Computed values

Crystal	Symmetry	System	Method	Remark	Result
non-crystalline In-Ga oxide of metal composition In:Ga = 2:1	-	In atom (with a share of the trapped electrons; neighbours O at 2.12, 2.16, 2.24 and 2.29 Å; nearest metal In at 3.07 Å; 1.69 Å from the defect) at an O vacancy (charge 0; the missing O was bonded to 4 In; nearest metals In at 1.7 Å, In at 1.9 Å, In at 2.3 Å, In at 2.4 Å and Ga at 3.5 Å)	HSE06 on r2SCAN geometries	such values missed their lab check, which had only other elements; a learned potential made the glass; it may ionize in a larger cell	C_Q(¹¹⁵In) 183 MHz; electric field gradient asymmetry parameter 0.70
N(SiH3)3/bare In0.5Ga0.5As(110)	-	molecular adsorption, coverage 0.69 nm⁻²	rev-vdW-DF2//r2SCAN+rVV10	the same calculation in r2SCAN+rVV10 missed its lab check; the alloy is an ordered stand-in	adsorption energy (negative if bound) -0.65 eV
amorphous In-Ga-Zn-O (In:Ga:Zn = 10:1:1)	-	In atom (bonded to 6 O; 3.86 Å from the defect) at interstitial H (charge +1; as a hydroxyl; nearest metals Zn at 2.5 Å, In at 2.8 Å, In at 2.9 Å, In at 2.9 Å and In at 3.0 Å)	HSE06 on r2SCAN geometries	such values missed their lab check, which had only other elements; a learned potential made the glass	C_Q(¹¹⁵In) -274 MHz
nickel at the coincidence-lattice interface of iridium (111) with the nitrogen-terminated (111) face of TiN	-	1.02 nm² of interface per solute atom, surface cell ratio 16:13, relative rotation 13.9°, residual TiN strain 0.8% / 0.8%	DFT-r2SCAN	not checked against measurements; an idealized interface, with no sites tried inside the TiN	free-surface segregation energy of a solute from a substitutional site in bulk Ir to the Ir fracture surface (negative if bound) -1.68 eV
θ-aluminium oxide	C2/m	oxygen divacancy (v_O–v_O), charge +1, spin 1/2, on the O site with 3 Al at a mean 1.83 Å and the O site with 3 Al at a mean 1.79 Å, about C1 symmetry, nucleus: Al with 5 O at 1.84 to 1.98 Å, 3.32 Å from the atom with the most spin	r2SCAN on HSE06 geometries	this charge is never the stable one; the isotropic part lacks core polarization	²⁷Al isotropic hyperfine coupling constant 79.9 MHz; ²⁷Al dipolar hyperfine coupling b (A_∥ = a_iso + 2b) 7.52 MHz
amorphous In-Ga-Zn oxide (In:Ga:Zn = 1:2:1)	-	O atom (bonded to 2 In, 1 Ga and 1 Zn at 1.91 to 2.20 Å), defect-free, quenched sample 7	DFT-r2SCAN	such values missed their lab check; a learned potential made the glass	electric quadrupole coupling constant C_Q of the O-17 nucleus -2.47 MHz; electric field gradient asymmetry parameter 0.24
breaking of the Si-O bond in a cluster model of SiO2, Si(OH)2F-OSi(OH)3, on reaction with HF in the aqueous phase	-	A-type (associative) path, +1 explicit H2O, 1 M etchant	LC-ωPBE-D3(BJ)/SMD//B3LYP-D4	this method missed its lab check; the change with temperature is unreliable	log₁₀(k_TST/s⁻¹) per bond (80 °C, [etchant] = 1 M) 2.7
unsupported 6-cation-layer ZrO2 (101) slab cleaved from the tetragonal P42/nmc phase	-	indices based on a 3.6 × 3.6 × 5.2 Å unit cell, no adsorbates, 2 Sc_Zr + 1 V_O per 45 Å² cell, dopants at the slab center	r2SCAN+rVV10	not checked against measurements; the doped film is only metastable	mean effective co-ordination number of scandium 6.5; average bond length around scandium 2.193 Å; mean QTAIM charge of Sc 2.14 e; d_min(Sc–Sc) 3.57 Å; minimum Sc–oxygen vacancy separation 4.21 Å; average change in bond vectors far from the dopants 0.14 Å
CaF2(111) facet	-	ligand transfer F* + Sn(acac)2 → acac* + SnF(acac), which hands acac to a top Ca atom (originally bonded to 7 F), in-plane supercell area: 1.52 nm2	transition-state theory on r2SCAN+rVV10	this method missed its lab check on barriers; a higher saddle may lie on the way; a lower path may exist; the products lie above the transition state	lg(k/s⁻¹) at 150 °C, reactant already adsorbed 2.9; lg(k/s⁻¹) at 250 °C, reactant already adsorbed 4.7; lg(k/s⁻¹) at 350 °C, reactant already adsorbed 5.9
cleavage of the Ge–Ge bond in the Ge cluster model GeH(OH)2-GeH3 by aqueous NH2O⁻	-	1 M etchant, 3 more waters treated explicitly, associative channel	PBE0-D3(BJ)/SMD//B3LYP-D4	this method missed its lab check	Gibbs free energy of the reactant complex relative to the separated reactants at 25 °C -1.5 kJ mol⁻¹; relative free energy ΔG of the adduct IM1 at 25 °C (separated reactants taken as zero) 10.7 kJ mol⁻¹; Gibbs free energy ΔG at 25 °C of the second transition state, in which the Ge–Ge bond breaks, referenced to infinitely separated reactants 71.5 kJ mol⁻¹; G(INT2) − G(separated reactants) at 25 °C (bond broken, new group on the center) 50.6 kJ mol⁻¹; Gibbs free energy of TS3 (H transfer) relative to the separated reactants at 25 °C 67.0 kJ mol⁻¹; ΔG of the product complex vs. separated reactants (25 °C) 11.2 kJ mol⁻¹
tetragonal strontium titanium oxide	I4/mcm	Ru atom occupying a Ti lattice site (Ru_Ti), net spin moment: 3 μB for charge +1, 2 μB for charge 0	DFT-r2SCAN	depends on the cell's size; may include a distortion of the host itself; this method missed its lab check	E(+/0) - E_VBM 1.46 eV; E_CBM - E(+/0) 0.85 eV
gaseous Ti(CF3)4	-	name: tetrakis(trifluoromethyl)titanium	ωB97M-V//ωB97X-D3(BJ)	DFT may falsely share the charge between the ion's pieces	negative of the cation's reorganisation energy from the neutral geometry (cation fragments into a loose complex) -7.67 eV
nickel monosilicide	Pnma	Rh diffusion by exchange with a vacancy, at a Ni lattice site with a paired Ni vacancy, cell axes ordered b < a < c, rich limits bounded by the pure elements or by spontaneously forming vacancies, no competing compounds included	RPBE on r2SCAN geometries	the same calculation in r2SCAN missed its lab check; diffusion in real samples may be far faster	activation energy of diffusion with equilibrium vacancies, Ni-rich 4.19 eV; activation energy of diffusion with equilibrium vacancies, Si-rich 3.27 eV
amorphous In-Zn oxide (In:Zn = 5:1)	-	O atom (bonded to 3 In and 1 Zn; to 4 In without the defect; 2.79 Å from the defect) at an O vacancy holding one H (charge -1; as H on metal; the missing O was bonded to 4 In; nearest metals In at 1.9 Å, In at 2.0 Å, In at 2.3 Å, In at 2.9 Å and Zn at 3.7 Å)	HSE06 on r2SCAN geometries	such values missed their lab check; a learned potential made the glass; it may ionize in a larger cell; metals trap two of the electrons, and in HSE06 such forms are almost never as stable as charge +1	electric quadrupole coupling constant C_Q of the O-17 nucleus 2.75 MHz
silicon carbide	P63mc	Si-site C at the Si-core Frank partial dislocation of vacancy character, 4H polytype, b = 1/4[0001], u = ⟨11-20⟩, stacking-fault plane (0001), lowest-energy core model found, linear defect density 1 per 12.3 Å	DFT-r2SCAN	this method missed its lab check in Si	dislocation binding energy of the defect with charge 0, positive if attractive 1.75 eV
niobium diboride	P6/mmm	Pt atom occupying a B lattice site (Pt_B)	DFT-r2SCAN	not checked against measurements; the ideal crystal is unstable in this method	dissolution energy of Pt with elemental bulk Pt and B as reference states 2.03 eV
2H-aluminum nitride	-	missing Al atom next to a C atom occupying a N lattice site (v_Al–C_N), total spin moment of 0 μB in the 0 charge state and 1 μB in the -1 charge state, with a metastable structure in the 0 charge state	DFT-HSE06	one charge is never the lowest (negative U); the same atoms are lower as another defect; a lower electronic state was found; such energies were too low in their lab check	E_em^vert (e⁻ capture, initial q = 0) 4.53 eV; vertical photoionisation energy for electron release from charge state -1 5.45 eV; photon energy of vertical emission on hole capture at charge -1, if radiative 0.15 eV; vertical optical transition energy for hole ionization at q = 0 1.06 eV
Sn(NMe2)4 adsorbed on Ge(100)-(2×1), with one H on each dimer atom	-	coverage 0.78 per nm², reacted: SnC8H25N4 (with H from the surface, on Ge)	rev-vdW-DF2//r2SCAN+rVV10	not checked against measurements; other products may be lower	energy of reactive adsorption from the gas phase, negative for exothermic adsorption -1.41 eV
cobalt disilicide	Fm-3m	zinc impurity atoms dissolved, chemical-potential range limited by precipitation of the pure elements or by vacancies forming spontaneously, without other compounds as competing phases	RPBE on r2SCAN geometries	the same calculation in r2SCAN missed its lab check; this route is in doubt	equilibrium activation energy Q for diffusion via Si vacancies in the Co-rich limit, measured from its lowest-energy site 2.56 eV; Si-rich equilibrium activation enthalpy of diffusion via V_Si, with its most stable site as the zero of energy 3.46 eV
silicon-I	-	substitutional Te next to substitutional Bi (Te_Si–Bi_Si), charge 0, spin 1/2, about C3v symmetry, nucleus: Si with 4 Si at 2.34 to 2.36 Å, 5.74 Å from the atom with the most spin, mean of 3 alike	r2SCAN on HSE06 geometries	probably depends on the cell's size; the isotropic part lacks core polarization	isotropic part of the ²⁹Si hyperfine tensor -20.8 MHz; ²⁹Si dipolar hyperfine coupling T (A∥ = a_iso + 2T) -0.38 MHz
antipolar Pbca-Hf0.5Zr0.5O2 with 3.12% of the host cations replaced by beryllium and 1.56% of the oxygen sites left vacant to compensate	-	film constrained in plane to the (111) net of the polar phase, biaxially strained by -2%, own lowest-energy orientation, alloy modeled by one Zr16Hf15BeO63 SQS	DFT-PBEsol	not checked against measurements	minimum pseudocubic lattice parameter 4.981 Å; middle pseudocubic lattice parameter 5.042 Å; longest cell edge in the pseudocubic setting 5.197 Å
non-crystalline In-Zn oxide of metal composition In:Zn = 1:1	-	O atom (of a hydroxyl; neighbours In at 2.19 Å (which has 5 O), In at 2.27 Å (6 O), In at 2.29 Å (6 O); H at 0.987 Å; 0.99 Å from the defect) at interstitial H (charge +1; as a hydroxyl; nearest metals In at 2.6 Å, In at 2.7 Å, In at 2.8 Å, Zn at 3.0 Å and In at 3.1 Å)	LAK with a full core hole on r2SCAN geometries	such values missed their lab check; a learned potential made the glass	O K-edge onset energy relative to that of the same atom in the defect-free cell 2.17 eV; change in oxygen K-edge X-ray absorption centroid energy from that of the same atom without the defect 1.37 eV
zinc-blende CdTe	F-43m	interstitial Mo	DFT-HSE06	-	r_min(Mo–Te), charge state q = +3 3.02 Å; r_min(Mo–Te), charge state q = +2 2.96 Å; r_min(Mo–Te), charge state q = +1 2.85 Å
gaseous BH2(NCO)	-	name: (isocyanato)borane	binary-encounter-Bethe (BEB) theory on G0W0 levels//ωB97X-D3(BJ)	not checked against measurements	total electron ionization cross section at 100 eV 6.99 Å²; total electron ionization cross section at 200 eV 5.79 Å²; total electron ionization cross section at 500 eV 3.52 Å²; total electron ionization cross section at 1000 eV 2.16 Å²
(2×2) phase of fcc-site O on Pt(111) at 1/4 ML coverage	-	O atom (in C2H3O; bonded to C, and to Pt of the surface) of reacted acetic acid (split into C2H3O (on O and Pt) and OH (on Pt)), coverage 0.94 × 10¹⁴ cm⁻²	RPBE ΔSCF on r2SCAN+rVV10 geometries	not checked against measurements; other products may be lower	O 1s binding energy shift relative to O bonded to C in gas-phase AcOH (work function of the adsorbate-free surface added) -1.67 eV
monoclinic ZrO2	P21/c	interstitial C, net spin 1 μB at charge +1 and 0 μB at charge 0	DFT-HSE06	one charge is never the lowest (negative U); such values missed their lab check	Franck–Condon relaxation energy in charge state +1 after a vertical transition from charge state 0 1.38 eV; Huang–Rhys factor in charge state +1, starting from the geometry of charge state 0 27; ħω_eff, charge state q = +1, along the +1/0 configuration coordinate 46 meV; Franck–Condon relaxation energy in charge state 0 after a vertical transition from charge state +1 1.34 eV; Huang–Rhys factor in charge state 0, starting from the geometry of charge state +1 23; ħω_eff, charge state q = 0, along the +1/0 configuration coordinate 55 meV
Fd-3m silicon host with manganese impurities at 3.12% occupancy of the Si site (1.5×10²¹ cm⁻³)	-	periodic dopants in charge state q = 0, undoped lattice parameters from r2SCAN, w/o SOC	LAK on r2SCAN geometries	not checked against measurements; its carriers are neither clearly free nor bound; the valence band edge is ill-defined	calculated average energy above E_v of the dopant-induced gap band in the majority-spin channel 0.47 eV; calculated in-gap impurity band minimum above the VBM (majority spin) 0.07 eV; calculated top of the majority-spin in-gap impurity band relative to the VBM 0.99 eV; occupancy of the majority-spin in-gap impurity band 33 %; in-gap IB weight on Mn (majority spin, ↑) 32 %; total projected weight on Mn's neighbors of the in-gap impurity states in the majority spin channel 30 %
α-cristobalite SiO2(101) with 4.9 single silanols per nm²	-	band of the umbrella of CH3 bonded to Si (3 modes per cell) at the reacting site before the step O-SiMe3* + MoO2Cl2 → O-MoO2Cl* + SiMe3Cl (earlier: SiMe3(NMe2) binds at O-H and loses NMe2 as HNMe2), 1.6 nm² cell	DFT-PBEsol	not checked against measurements; rough, from few k-points	infrared intensity per cell, sum of the two in-plane polarizations 99 km/mol
decomposition of adsorbed Ti(cyclo[CCHCHCHCHCH])(C6H6) to adsorbed Ti(C6H6) and adsorbed cyclo[CCHCHCHCHCH] on the Si/Ti termination of Ti5Si3(0001)	-	-	RPBE//rev-vdW-DF2	this method puts whole depositions too far uphill; the program warned about an electronic state	reaction energy for separately adsorbed reactants and products 0.06 eV
aqueous oxidation of the Si(OH)2-Si back bond at an edge site of an H-capped Si10 cluster modelling silicon (100), by H2O2 with HCl	-	nonconcerted oxidation, 3 additional explicit H₂O, 1 M preformed etchant complex	ωB97M-V/SMD//B3LYP-D4	this method missed its lab check	electronic energy of the post-reaction complex with respect to the separated reactants -576.2 kJ mol⁻¹
amorphous In-Ga-Zn-O (In:Ga:Zn = 1:3:6)	-	In atom (bonded to 5 O; 3.56 Å from the defect) at interstitial H (charge +1; as a hydroxyl; nearest metals Zn at 2.5 Å, Zn at 2.5 Å, Zn at 2.6 Å, Ga at 3.1 Å and In at 3.6 Å)	LAK on r2SCAN geometries	such values missed their lab check, which had only other elements; a learned potential made the glass; includes a lasting rearrangement of the glass	C_Q(¹¹⁵In) 142 MHz
rutile titania	P42/mnm	Au atom occupying a Ti lattice site (Au_Ti), net spin moment: 0 μB for charge +1, 1 μB for charge 0	DD-r2SCAN + one-dimensional multiphonon theory with HSE06 coupling	one charge is never the lowest (negative U); depends on the cell's size; the host also self-traps holes; a lower state was found; other routes probably dominate; depends on where the coupling is taken; such values missed their lab check badly, and real capture can be far faster	σ_p(T = 300 K) for direct multiphonon capture of a hole at a defect of charge 0 4.4e-23 cm²